First-principles data

- otherwise H-passivated Si(001)-2×1 surface, reaction PH2C(CH3)3(g) → PHC(CH3)3* + H* (dissociative adsorption) at neighbouring atoms of two dimers in one row (bare Si and bare Si), 2.36 nm² slab cell: RPBE//r²SCAN+rVV10 (remark: r2SCAN+rVV10 missed its lab check on barriers) activation barrier (from the adsorbed state) 0.07 eV, transition-state energy (relative to the separated reactants) -0.66 eV, reverse barrier 1.14 eV
- a-SiO₂ with 4.1 surface OH sites per nm², etch step (*O)SiF3 + HCOOH(g) → *OH + SiF3(OCHO)(g) (HCOOH breaking the last Si-O back bond; once the site has reacted with 2 HF), Si site with initial Si-F bond lengths of 1.56, 1.57 and 1.57 Å and Si-O of 1.60 Å, cleavage of the 1.60 Å bond, 1.45 nm² surface cell: HSE06-D3(BJ)//r²SCAN+rVV10 with a CCSD(T) cluster correction (remark: r2SCAN+rVV10 missed its lab check on barriers; a higher saddle may lie on the way; one patch of a glass that a learned potential made; one site of one small amorphous model; the saddle covers only a later part of the step; the surface is metastable, as it has a lower form) activation barrier (from the adsorbed state) 0.99 eV, transition-state energy (relative to the separated reactants) 0.41 eV